Within optB88-vdW//rev-vdW-DF2, the reaction CH3CH2CHCH2* → CH3CHCHCH2* + H* on Ir(100) (remark: the same calculation in rev-vdW-DF2 missed its lab check) is found to have an activation barrier relative to the adsorbed reactant of 0.38 eV and a transition-state energy referenced to the vapour-phase reactant of -1.36 eV.
intermediate 1 in the scission of the Sn-O bond of SnO₂ (cluster model Sn(OH)₃-OSn(OH)₃) by H₃PO₄ in an aqueous medium (1 further explicit water, etchant at 1 mol/L, a path on which the metal first binds the new group; at this point: with the bond whole and a new group other than water on the metal) was studied in ωB97M-V/SMD//B3LYP-D4, where its Wiberg bond index (WBI) for the Sn-O bond to the departing group equals 0.68, its intrinsic atomic orbital (IAO) charge on the Sn center equals 1.98 e and its IAO charge on the leaving O equals -1.04 e.